formula	case	theory	remark	result
tungsten at the (11-23)[1-100] symmetric tilt grain boundary in hcp ruthenium	0.83 nm² per solute atom	DFT-r2SCAN	only its sign was checked against measurements; the host has moments that may be an artifact	solute-induced change in the work of separation per solute atom in the Rice-Wang model, lowest-energy site on either fracture surface (negative = embrittling) 0.00 eV; ΔW_sep (solute at its lowest-energy fracture-surface site) 0.00 J/m^2
ferroelectric Pca2_1 Hf0.5Zr0.5O2(001) film sandwiched between W(110) electrodes under short-circuit conditions	monodomain ferroelectric 10 cation layers thick, bcc W strained to be commensurate with it, ordered cation sublattice, sharp interfaces, zero of polarization at cubic fluorite	HSE06 band edges on the r²SCAN+rVV10 line-up	this method missed its lab check	n-type SBH (polarization away from the interface) 1.97 eV; φBn at the interface where P points from the film into the electrode 2.34 eV; EF − EV at the interface that the polarisation points away from 3.79 eV; p-type Schottky barrier with polarisation pointing towards the interface 3.42 eV